{"compound": "tetragonal Na2LiRhH4", "space_group": "I4/mmm", "method": "PBE0", "formation enthalpy [eV/atom]": -0.4}
{"compound": "monoclinic NaMn2O4", "space_group": "P21", "method": "r2SCAN+U", "formation enthalpy [eV/atom]": -1.9}
{"compound": "rhombohedral TlGdS2", "space_group": "R-3m", "method": "r2SCAN+rVV10", "formation enthalpy [eV/atom]": -1.7}
{"compound": "tetragonal ThCo2B2", "space_group": "I4/mmm", "method": "r2SCAN", "formation enthalpy [eV/atom]": -0.5}
{"compound": "tetragonal BaLaCu4O8", "space_group": "I-4", "method": "r2SCAN", "formation enthalpy [eV/atom]": -1.6}
{"compound": "orthorhombic aluminum antimonate", "space_group": "P21212", "method": "r2SCAN", "formation enthalpy [eV/atom]": -2.3}
{"compound": "tetragonal Zr4MoC5", "space_group": "I4/m", "method": "r2SCAN", "formation enthalpy [eV/atom]": -0.8}
{"compound": "cubic Ti3Ni20Si6", "space_group": "Fm-3m", "method": "r2SCAN", "formation enthalpy [eV/atom]": -0.4}
{"compound": "monoclinic LiTi2V2O6", "space_group": "C2/m", "method": "r2SCAN", "formation enthalpy [eV/atom]": -2.8}
{"compound": "hexagonal CaPd3Ge2", "space_group": "P6/mmm", "method": "r2SCAN", "formation enthalpy [eV/atom]": -0.7}
{"compound": "monoclinic Y2Zr3Si4", "space_group": "P21/c", "method": "r2SCAN", "formation enthalpy [eV/atom]": -0.9}
{"compound": "Mo5Ge3C", "space_group": "P63/mcm", "method": "r2SCAN", "formation enthalpy [eV/atom]": -0.1}
{"compound": "trigonal Li2EuAu2", "space_group": "P-3m1", "method": "PBE", "formation enthalpy [eV/atom]": -0.5}
{"compound": "CrVO4-type titanium(III) phosphate", "space_group": "Cmcm", "method": "r2SCAN+rVV10", "formation enthalpy [eV/atom]": -2.8}
{"compound": "K4Li3As7Te7O42", "space_group": "P312", "method": "r2SCAN+rVV10", "formation enthalpy [eV/atom]": -1.4}
{"compound": "tetragonal RaCuSi2O6", "space_group": "P4/mmm", "method": "r2SCAN+rVV10", "formation enthalpy [eV/atom]": -2.7}
{"compound": "tetragonal CsPtUNSe", "space_group": "P4/nmm", "method": "PBE", "formation enthalpy [eV/atom]": -0.9}
{"compound": "hexagonal HfFe3B2", "space_group": "P6/mmm", "method": "PBE", "formation enthalpy [eV/atom]": -0.5}
{"compound": "rhombohedral Ca2AlTaO6", "space_group": "R-3", "method": "HSE06", "formation enthalpy [eV/atom]": -3.2}
{"compound": "CaCo2O4", "space_group": "Fd-3m", "method": "r2SCAN+U", "formation enthalpy [eV/atom]": -1.7}
{"compound": "rhombohedral Hf4O5S3", "space_group": "R3", "method": "r2SCAN", "formation enthalpy [eV/atom]": -2.9}
{"compound": "monoclinic IrSbP", "space_group": "Pc", "method": "r2SCAN+rVV10", "formation enthalpy [eV/atom]": -0.6}
{"compound": "GaAl3N4", "space_group": "Pmn21", "method": "HSE06", "formation enthalpy [eV/atom]": -1.3}
{"compound": "monoclinic (NS2F4)(AsF6)", "space_group": "P21", "method": "r2SCAN", "formation enthalpy [eV/atom]": -1.7}